First-principles data

We ran RPBE//rev-vdW-DF2 on the reaction Ru(dmbd)(CO)3* → Ru(dmbd)(CO)2* + CO* on Ru(0001) (dmbd: 2,3-dimethylbutadiene) (remark: the top lies below the separated reactants or products) and found that its apparent activation energy relative to the gas-phase reactant is -0.95 eV.
We ran DD-r2SCAN on B on Si's site next to a vacancy of C in 4H-SiC [P63mc] (on the hexagonal site of C and the quasi-cubic site of Si, net spin 0 μB at charge +1 and 1 μB at charge 0, in a metastable form at charge +1) and found that its trap level E_t − E_v (0/+1) is 2.20 eV and its trap depth E_c − E_t (0/+1) is 1.30 eV.